Calculated properties

1. LiCu2IO6 [#12]: DFT (r2SCAN) maximum local moment m_max 0.66 μB, μ_0M_s 0.00 T, energy change from FM to the most stable non-FM ordering -13.9 meV per magnetic atom
2. Tl2CuNiCl6 [P4/mmm]: r2SCAN+U maximum local moment m_max 1.62 μB, μ_0M_s 0.00 T, magnitude of the spin polarisation of the Fermi-level density of states 0.0 %, energy change from FM to the most stable non-FM ordering -13.2 meV per magnetic atom
3. Pr5CuBi3 [#193]: DFT (r2SCAN) (remark: 4f moments left out; the magnetic order is undecided) maximum local moment m_max 0.10 μB, μ_0M_s 0.05 T, magnitude of the spin polarisation of the Fermi-level density of states 2 %, energy change from FM to the most stable non-FM ordering 2 meV per magnetic atom
4. Co3ZnSn2 [#191]: DFT (r2SCAN) maximum local moment m_max 1.61 μB, μ_0M_s 0.51 T, magnitude of the spin polarisation of the Fermi-level density of states 63 %, energy change from FM to the most stable non-FM ordering 5 meV per magnetic atom
5. NiZrF6 [#225]: r2SCAN+U maximum local moment m_max 1.77 μB, μ_0M_s 0.00 T, energy change from FM to the most stable non-FM ordering -2 meV per magnetic atom
6. RbNiO2 [#46]: r2SCAN+U maximum local moment m_max 1.79 μB, μ_0M_s 0.00 T, energy change from FM to the most stable non-FM ordering -263 meV per magnetic atom
7. Ba3Cr3N8 [P3m1]: DFT (r2SCAN) maximum local moment m_max 1.67 μB, μ_0M_s 0.00 T, magnitude of the spin polarisation of the Fermi-level density of states 100 %, energy change from FM to the most stable non-FM ordering 35 meV per magnetic atom
8. Na3Mn4Sb4 [I4mm]: DFT (r2SCAN) maximum local moment m_max 4.09 μB, μ_0M_s 0.00 T, magnitude of the spin polarisation of the Fermi-level density of states 0.0 %, energy change from FM to the most stable non-FM ordering -195.3 meV per magnetic atom
9. Mn2Ga2S5 [#164]: DFT (PBE) maximum local moment m_max 4.08 μB, μ_0M_s 0.00 T, energy change from FM to the most stable non-FM ordering -92 meV per magnetic atom
10. Tl2VF5 [#123]: r2SCAN+U maximum local moment m_max 1.52 μB, μ_0M_s 0.00 T, energy change from FM to the most stable non-FM ordering -12 meV per magnetic atom
11. KOsI6 [#148]: r2SCAN+rVV10 maximum local moment m_max 1.50 μB, μ_0M_s 0.00 T, energy change from FM to the most stable non-FM ordering -65 meV per magnetic atom
12. CsNiS2 [#71]: r2SCAN+rVV10 maximum local moment m_max 1.05 μB, μ_0M_s 0.00 T, energy change from FM to the most stable non-FM ordering -121 meV per magnetic atom
13. CaMnNi2P2 [#164]: DFT (PBEsol) maximum local moment m_max 3.03 μB, μ_0M_s 0.47 T, magnitude of the spin polarisation of the Fermi-level density of states 10 %, energy change from FM to the most stable non-FM ordering 7 meV per magnetic atom
14. TiCrAl6 [#123]: DFT (r2SCAN) maximum local moment m_max 2.70 μB, μ_0M_s 0.22 T, magnitude of the spin polarisation of the Fermi-level density of states 29 %, energy change from FM to the most stable non-FM ordering 3.6 meV per magnetic atom
15. LiVF3 [#98]: DFT (r2SCAN) maximum local moment m_max 2.17 μB, μ_0M_s 0.00 T, energy change from FM to the most stable non-FM ordering -43 meV per magnetic atom
16. Cs2NaCrF6 [R-3m]: DFT (r2SCAN) maximum local moment m_max 2.41 μB, μ_0M_s 0.21 T, energy change from FM to the most stable non-FM ordering 0.0 meV per magnetic atom
17. TlFeO2 [R3]: DFT (r2SCAN) maximum local moment m_max 3.54 μB, μ_0M_s 0.00 T, energy change from FM to the most stable non-FM ordering -379 meV per magnetic atom
18. IrOF2 [C2/c]: DFT (r2SCAN) (remark: the magnetic order is undecided) maximum local moment m_max 0.07 μB, μ_0M_s 0.04 T, magnitude of the spin polarisation of the Fermi-level density of states 58 %, energy change from FM to the most stable non-FM ordering 2 meV per magnetic atom
19. LiLa2CoO6 [#148]: r2SCAN+U (remark: the magnetic order is undecided) maximum local moment m_max 1.66 μB, μ_0M_s 0.00 T, energy change from FM to the most stable non-FM ordering -1 meV per magnetic atom
20. Cr3ReN [#123]: DFT (r2SCAN) maximum local moment m_max 2.38 μB, μ_0M_s 0.32 T, magnitude of the spin polarisation of the Fermi-level density of states 11 %
21. SrEuMgNbO6 [#8]: DFT (r2SCAN) maximum local moment m_max 6.00 μB, μ_0M_s 0.56 T, energy change from FM to the most stable non-FM ordering 3 meV per magnetic atom
22. Sr7Co2O10 [#44]: r2SCAN+U maximum local moment m_max 2.75 μB, μ_0M_s 0.00 T, energy change from FM to the most stable non-FM ordering -158 meV per magnetic atom
23. Li3MnAs2 [#72]: DFT (PBE) maximum local moment m_max 3.25 μB, μ_0M_s 0.00 T, magnitude of the spin polarisation of the Fermi-level density of states 0.0 %, energy change from FM to the most stable non-FM ordering -103 meV per magnetic atom
24. MnFeTeO6 [#102]: r2SCAN+U maximum local moment m_max 3.99 μB, μ_0M_s 0.12 T, energy change from FM to the most stable non-FM ordering -59.4 meV per magnetic atom